Q: What does r2SCAN meta-GGA give for an O atom (bonded to 2 Ga and 1 Zn; 3.65 Å from the defect) at interstitial H (charge -1; as H on metal; nearest metals Zn at 1.6 Å, Zn at 1.7 Å, Zn at 2.8 Å, Ga at 3.0 Å and Zn at 3.1 Å) in amorphous gallium zinc oxide with an atomic Ga:Zn ratio of 2:1 (remark: such values missed their lab check; a learned potential made the glass; usually not the lowest form at this charge)?
A: The quadrupole coupling C_Q of ¹⁷O is 5.86 MHz and the field-gradient asymmetry η is 0.18.

Task: estimate the r2SCAN meta-GGA result for the recoil ejection of Cl from the surface of Si0.5Ge0.5 (100) (2×1) dimer-reconstructed surface, one H per dimer atom, partly Cl-substituted (1.6 Cl/nm² in place of H) (Cl knocked outward at 0° to the surface normal, no atom higher, 1 Cl-Si bond to the substrate, 1.22 nm² supercell at 0 K) (remark: Bader's method divides the host's own bonds unreliably).
Answer: mean Bader charge of the Si bonded to it (before the kick) 0.93 e

Q: What does r2SCAN meta-GGA give for a nitrogen dangling bond with two Ga neighbours and one Al neighbour plus an added F atom, near the interface of Si3N4 grown on the polar faces of Al0.25Ga0.75N (Si3N4/Al0.25Ga0.75N interface 2, nitrogen-polar (000-1) orientation of the Al0.25Ga0.75N, 1.1 Å into the Al0.25Ga0.75N) (remark: one site in one model; shallow levels aren't counted; a lower structure may be missing; the passivant doesn't stay bonded at the defect; the defect moves or rebonds away from this site; a nearby site is lower; a lower state of another sort isn't counted; its depth differs with its charge)?
A: The stable charge with the Fermi level at the VBM of Al0.25Ga0.75N is 0.00 e and the stable charge with the Fermi level at the CBM of Al0.25Ga0.75N is -2 e.

Q: What does HSE06 ΔSCF give for a Ga atom (bonded to 1 O at 1.83 Å and 2 As at 2.45 to 2.47 Å; 3.2 Å from the defect's centre; 0.6 Å into the In0.5Ga0.5As from the interface) at an O vacancy (charge +2; 0.8 Å into the amorphous Al2O3 from the interface) in a stack of Al2O3 on the cation-terminated In0.5Ga0.5As(001) surface (remark: atoms' shifts narrowly missed their lab check; one small model of the interface; the alloy is an ordered stand-in; atoms move off their sites)?
A: The core-level Ga 2p binding-energy shift (relative to the mean line inside the In0.5Ga0.5As without the defect) is 1.22 eV.

Q: What does vdW-DF2 give for GaMe3 adsorbed on bare WC(0001), ending in W (intact molecule, surface coverage 1.14 nm^-2) (remark: at best metastable, as a reacted form is lower in r2SCAN+rVV10)?
A: The shortest bond from adsorbate Ga to surface W is 2.84 Å.

Q: What does CCSD(T) with measured sublimation enthalpies and rev-vdW-DF2's formation energy of the solid give for the reaction 5 TiF4(g) + 24 SiH2Cl2(g) → Ti5Si3(s) + 5 SiF4(g) + 16 SiHCl3(g) + 16 H2(g)?
A: The reaction enthalpy at 298 K is -9.79 eV.

Task: estimate the r2SCAN meta-GGA result for a Mg atom occupying a Hf lattice site (Mg_Hf) in ferroelectric orthorhombic HfO2 (remark: this charge state isn't settled).
Answer: Bader charge of the Mg atom (defect charge +1) 1.77 e

Q: What does r²SCAN+rVV10 give for the reaction H* + H* → H2(g) (recombinative desorption) at two neighbouring top atoms (Al-H and Al-H) on H-covered AlN(0001) (H on three top atoms in four, 1.00 nm² cell) (remark: not checked against measurements)?
A: The reaction energy (to the separated products) is 2.64 eV, the reaction energy (to the adsorbed products, before desorption) is 2.22 eV and the desorption energy of the gaseous product is 0.42 eV.